| formula | symmetry | system | method | remark | result |
|---|---|---|---|---|---|
| CSi2 | #156 | - | GFN1-xTB (tight binding) | - | mean density of states in a window of roughly ±0.4 eV centred on EF 0.112 states/eV per atom |
| fluorite-type cobalt disilicide | #225 | Au(Co), 1 in 8 | PBEsol | - | mean density of states in a window of roughly ±0.4 eV centred on EF 0.274 states/eV per atom |
| ordered PtGe0.25Si0.75 | #6 | - | revPBE | - | mean density of states in a window of roughly ±0.4 eV centred on EF 0.260 states/eV per atom |
| NaCuAs | #194 | Zr(Na), 1 in 8 | PBEsol | doubtful | mean density of states in a window of roughly ±0.4 eV centred on EF 0.421 states/eV per atom |
| MoSeTe | Pmn21 | - | LDA | - | mean density of states in a window of roughly ±0.4 eV centred on EF 0.339 states/eV per atom |
| MnSb4 | #2 | - | PBEsol | - | mean density of states in a window of roughly ±0.4 eV centred on EF 0.617 states/eV per atom; spin polarisation near the Fermi level -29.04 %; maximum site-projected spin moment 2.321 μ_B |
| MoCr3B4 | Amm2 | - | LDA | - | mean density of states in a window of roughly ±0.4 eV centred on EF 0.632 states/eV per atom |
| HfTaCN | #1 | Mo(Hf) (site 2 of 3), 1 in 6 | PBE | - | mean density of states in a window of roughly ±0.4 eV centred on EF 0.308 states/eV per atom |